Computed values

When SrAl2P2 [#194] is calculated with MS2, the theoretical band gap is 0.52 eV.
We ran DFT-LDA on Ti6PdSb [#200] and found that its theoretical band gap is 0.00 eV.
When Cs2SrMnBr6 [#164] is calculated with r2SCANh, the theoretical band gap is 4.36 eV.
When AlPS4 [#82] (+0.5% biaxial strain parallel to (001)) is calculated with DFT-LDA, the theoretical band gap is 2.27 eV.
When Ti2NiAl8 [#123] is calculated with DFT (PBEsol), the theoretical band gap is 0.00 eV.
We ran DFT (PBEsol) on SrCaMg4Si2Sn2 [#38] (in the unit cell of SrCaMg4Ga2Sn2) and found that its theoretical band gap is 0.00 eV.
We ran PBEsol+SOC on Cd2Cu [#139] and found that its theoretical band gap is 0.00 eV.
When Hf2GeS4Se2 [#8] is calculated with r2SCAN-L, the theoretical band gap is 0.54 eV.
We ran GW (G0W0@r2SCAN) on Ca2LaFeO6 [#225] (remark: not the ground state) and found that its theoretical band gap is 2.18 eV.
When Ba2CuNiGe6 [Amm2] (at 8 GPa) is calculated with HSE06 hybrid DFT, the theoretical band gap is 0.00 eV.
We ran DSH on CsRb2KS2 [P-4m2] (+3.6% uniaxial strain along [100], other dimensions held) and found that its theoretical band gap is 4.29 eV.
When Ti6ZnSi [#187] is calculated with HSE06 hybrid DFT, the theoretical band gap is 0.00 eV.
When Ba3SiS4O [#160] is calculated with HSE06 hybrid DFT, the theoretical band gap is 3.92 eV.
We ran GAM on BaSrSb2O4Cl2 [Amm2] and found that its theoretical band gap is 2.99 eV.
We ran DFT-LDA on Lu2CoNi3 [#166] and found that its theoretical band gap is 0.00 eV.
We ran HSE06 hybrid DFT on Pt2IBr3 [#1] (-2% biaxial strain parallel to (001)) and found that its theoretical band gap is 2.34 eV.
When 1T-HfSe2 [P-3m1] is calculated with HSE06+D3(BJ), the theoretical band gap is 0.77 eV. Experiment gives it a band gap of 1.1 eV.
We ran QSGW on ScCa2BiO6 [#146] (under +3.38% shear between [0001] and [11-20]) and found that its theoretical band gap is 5.16 eV.
When TiPtRhZn [#119] is calculated with HISS+SOC, the theoretical band gap is 0.00 eV.
We ran HSE06 hybrid DFT on Hg2ZnSeTe2 [#44] (under 4.5 GPa) and found that its theoretical band gap is 0.59 eV.
We ran HSE06 hybrid DFT on Mg3Zn4O7 [#160] (+3% biaxial strain parallel to (0001)) and found that its theoretical band gap is 2.92 eV.
We ran HISS on Sc3Ni2Zn [#123] (in the unit cell of Sc3Pd2Zn) and found that its theoretical band gap is 0.00 eV.
We ran PBEsol+DMFT on Rh2Cu [#139] and found that its theoretical band gap is 0.00 eV.
When InO [I4/mmm] is calculated with DFT-LDA, the theoretical band gap is 0.41 eV.